Si(110), with one H on each top Si atom, etch step H2O2(g) → H2O (near the surface, with no covalent bond to it) + O (on the site's own Si and its neighbour Si), with the surface's Si-Si (the named bond) parted (the first reaction of H2O2 near the Si-Si chain bond of (*Si)(*SiH)2Si(OH)), 1.25 nm² cell | rev-vdW-DF2//r2SCAN+rVV10 (remark: not checked against measurements) | pre-reaction adsorption energy (negative = favorable): -0.37 eV | product energy minus the sum of the isolated reactant energies: -4.77 eV
amorphous SiO2 with 4.1 F per nm², etch step (*O)2SiF2 + Cl(g) → (*O)SiClF2 + *O• (Cl• breaking the Si-O back bond, from the Si side), at a site where one Si atom starts bonded to F at 1.56, F at 1.58, O at 1.60, O at 1.61 Å, 1.45 nm² cell | HSE06-D3(BJ)//r2SCAN+rVV10 (remark: not checked against measurements; one patch of a glass that a learned potential made; one site of one small amorphous model; the surface is metastable, as it has a lower form; without the halogen atom's spin-orbit coupling) | pre-reaction adsorption energy, negative for a bound state: -0.19 eV | reaction energy with the separated reactants as the zero of energy: 1.18 eV | reaction energy from the separated reactants to the product, at the best site found: 1.06 eV
H-terminated Ge(111) (one H per surface Ge atom), etch step (*Ge)Si(OH)3 + H2O(g) → *GeH + Si(OH)4(g) (H2O breaking the last Si-Ge back bond), 1.25 nm² cell | HSE06-D3(BJ)//r2SCAN+rVV10 with a ωB97M-V cluster correction (remark: not checked against measurements) | pre-reaction adsorption energy (negative = favorable): -0.46 eV | reaction energy ΔEr (free reactants → free products): -0.67 eV | ΔE_rxn from isolated reactants to adsorbed products (before desorption): -0.89 eV | desorption energy E_des of the volatile product: 0.22 eV
α-Al2O3(0001) slab with a fluorinated surface holding 10.2 F per nm², ligand transfer F* + TiCl4 → Cl* + TiFCl3, which hands Cl to a top Al atom (originally bonded to 2 O and 2 F; already with 1 Cl in place of as many F), 1.37 nm² cell | ωB97M-V//r2SCAN+rVV10 (remark: not checked against measurements; the starting surface has a lower form) | pre-reaction adsorption energy, negative for a bound state: -0.83 eV | reaction energy ΔE = E(separated products) − E(separated reactants): 0.99 eV
amorphous Si3N4 with 4.3 NH2 and 4.3 NH per nm², reaction N-H* + InMe3 → N-InMe2* + CH4 (first ligand exchange), 1.16 nm² cell | r2SCAN+rVV10 (remark: not checked against measurements; one patch of a glass that a learned potential made) | adsorption energy prior to reaction (negative values indicate binding): -1.27 eV | ΔE from infinitely separated reactants to infinitely separated products for the best of the sites tested: -1.76 eV